DFT results

* Co6CaAs4 (space group P-6m2): r²SCAN K_0 134 GPa
* GaRh3CaGe (space group P-6m2): r²SCAN K_0 145 GPa
* WSc6O12 (space group R-3): r²SCAN K_0 181 GPa
* MoTa2O6 (space group P-31m): r²SCAN+U K_0 192 GPa
* PtIr3 (space group R-3m): r²SCAN K_0 346 GPa
* IrNiTi (space group P6_3/mmc): r²SCAN K_0 251 GPa
* YMnAl4 (space group Pmma): r²SCAN K_0 89 GPa
* CdC12N2H10Br2 (space group P-1): r²SCAN+rVV10 K_0 22 GPa
* Co6TiP4 (space group P-6m2): r²SCAN K_0 233 GPa
* Si (space group Ia-3): r²SCAN K_0 92 GPa; vs experiment: bulk modulus 117 GPa (Si-III (bc8), pressure derivative fixed at 5, compression)
* BiScSe3 (space group P21/m): r²SCAN+rVV10 K_0 38 GPa
* Au2Ba5O8 (space group I4/mmm): r²SCAN K_0 89 GPa
* PdNi2Ge4 (space group R-3m): r²SCAN K_0 136 GPa
* D022 Ni3V: r²SCAN K_0 241 GPa
* TiSc2N3 (space group I4/mmm): r²SCAN K_0 235 GPa
* V2SiO7 (space group Pa-3): r²SCAN K_0 70 GPa
* Cr6ZrGe6 (space group Amm2): r²SCAN K_0 88 GPa
* AuCuSr2P2 (space group P-6m2): r²SCAN K_0 71 GPa
* SrAg2SnSe3S (space group P1): r²SCAN+rVV10 K_0 40 GPa
* Al9Ru5Y2 (space group I4/mmm): r²SCAN K_0 149 GPa
* RuAgO4 (space group I-4): r²SCAN K_0 14 GPa
* AgGe2Te3 (space group Immm): r²SCAN+rVV10 K_0 61 GPa
* Yb2Na2B2TeO10 (space group P2_1/c): r²SCAN K_0 111 GPa
* SrMg2Sn2O7 (space group I4/mmm): r²SCAN K_0 157 GPa